{"compound": "CdZn(CO3)2", "space_group": "P-1", "method": "r²SCAN, harmonic", "lowest zone-center optical phonon frequency from r2SCAN (imaginary modes shown as negative) [1/cm]": 85, "r2SCAN frequency of the highest-lying Γ phonon before the LO-TO correction [1/cm]": 1502, "r2SCAN frequency of the softest cell-doubling mode (imaginary shown as negative) [1/cm]": 58, "r²SCAN minimum phonon frequency (negative if imaginary, otherwise set to 0) [1/cm]": 0, "highest lattice vibrational frequency from the r2SCAN meta-GGA [1/cm]": 1565, "mode-averaged phonon frequency ω_avg from the r2SCAN meta-GGA [1/cm]": 544}
{"compound": "RbBa3S4", "space_group": "Pm-3m", "method": "DFT (r2SCAN)", "density [g/cc]": 3.85, "energy relative to competing phases [meV per atom]": 171, "cohesive energy (E_coh) [eV per atom]": 4.26, "density of states at the Fermi energy [per eV per atom]": 0.88}
{"compound": "trigonal Cs2TlI3 (cesium thallium iodide)", "space_group": "P-3m1", "method": "DFT (r2SCAN)", "energy relative to competing phases [meV per atom]": 26}
{"compound": "hexagonal BaThF6 (barium thorium fluoride)", "space_group": "P-6m2", "method": "hybrid DFT (HSE06)", "theoretical bandgap [eV]": 7.50}
{"compound": "Ta3SeBr7", "space_group": "P3m1", "method": "r²SCAN+rVV10", "heat of formation [eV per atom]": -1.05}
{"compound": "rhombohedral Ca-Mg-Pd compound Ca2MgPd3", "space_group": "R-3m", "method": "phonons alone in r²SCAN, at 300 K", "r2SCAN electron mean free path at 300 K [nm]": 20.6}
{"compound": "cubic barium samarium tantalate (Ba2SmTaO6)", "space_group": "Pn-3", "method": "DFT (r2SCAN)", "mean atomic volume [A^3/atom]": 15.7}
{"compound": "monoclinic CrMoO6 (chromium molybdenum oxide)", "space_group": "C2", "method": "r²SCAN+rVV10", "net spin moment [μB/atom]": 0.00}